First-principles data

formula  symmetry  case  method  remark  overall reaction energy, normalized per atom removed [eV]
(10-14) surface of MnCl2  -  reaction Mn* + 2 Cl* + 2 PEt3(g) → Mn vacancy + MnCl2(PEt3)2(g) at a top Mn atom (originally bonded to 5 Cl), 1.58 nm² supercell  HSE06-D3(BJ)//r2SCAN+rVV10  not checked against measurements  0.49
clean rutile TiO2(110) surface  -  reaction Ti* + 4 iPrOH(g) → Ti vacancy holding 4 H + Ti(OiPr)4(g) at a top Ti atom (originally bonded to 5 O), 1.15 nm² supercell  r2SCAN+rVV10  this method missed its lab check on which materials etch; sensitive to the slab's thickness  -1.12
fluorinated monoclinic HfO2(-111), with 18.3 F per nm²  -  reaction Hf* + 4 F* + C2H6(g) → Hf vacancy + HfF3(C2H5)(g) + HF(g) at a top Hf atom (originally bonded to 6 F; already out on the surface, 6.3 Å from its lattice site), in a rebuilt form of the surface, 1.31 nm² cell  RPBE//r2SCAN+rVV10  r2SCAN+rVV10 missed its lab check on which materials etch; the surface has many rebuilt forms, and lower ones may exist; the surface is metastable, as it has a lower form  3.22
ZnF2(110) surface with one added formula unit of ZnF2  -  reaction Zn* + 2 F* + Si(CH3)3(OCH3)(g) → ZnF(OCH3)(g) + SiF(CH3)3(g) at the added Zn atom (originally bonded to 5 F), 1.65 nm² supercell  r2SCAN+rVV10  this method missed its lab check on which materials etch  2.38
β-ZrF4(100) with one added ZrF4 unit  -  reaction Zr* + 4 F* + iPrOH(g) → ZrF3(OiPr)(g) + HF(g) at the added Zr atom (originally bonded to 6 F), 1.54 nm² supercell  RPBE//r2SCAN+rVV10  r2SCAN+rVV10 missed its lab check on which materials etch  0.21
amorphous GaF3  -  reaction Ga* + 3 F* + C2H6(g) → Ga vacancy + GaF2(C2H5)(g) + HF(g) at a top Ga atom (originally bonded to 5 F), 1.39 nm² cell  ωB97M-V//r2SCAN+rVV10  r2SCAN+rVV10 missed its lab check on which materials etch; one site of one small amorphous model  3.52
bulk SnF4  I4/mmm  etch reaction SnF4(s) + 2 CH3SH(g) → SnF2(SCH3)2(g) + 2 HF(g)  HSE06-D3(BJ)//r2SCAN+rVV10  only r2SCAN+rVV10 has a lab check's verdict  1.00
α-AlF3(01-12) at the pentacoordinated surface site  -  reaction Al* + 3 F* + 2 CF3COOH(g) → Al vacancy + AlF(CF3COO)2(g) + 2 HF(g) at a top Al atom (originally bonded to 5 F), 1.92 nm² supercell  ωB97M-V//r2SCAN+rVV10  r2SCAN+rVV10 missed its lab check on which materials etch  5.41